Simulation summary

Within PBEsol ΔSCF on r2SCAN+rVV10 geometries, a surface Rh atom (bonded to 9 Rh, and to C and Al of the adsorbate; 0.2 Å above the adsorbate-free surface's top heavy atom; one of 2 alike) beside intact adsorbed AlHMe2 on uncovered (111) face of rhodium (surface coverage 1.01 nm⁻²) (remark: its lab check passed, but had no case like this; at best metastable, as a reacted form is lower) is found to have a core-level Rh 3d5/2 binding energy (from the Fermi level, calibrated to one measured line) of 307.13 eV and a core-level Rh 3d5/2 binding-energy shift (relative to the substrate's own line) of -0.09 eV.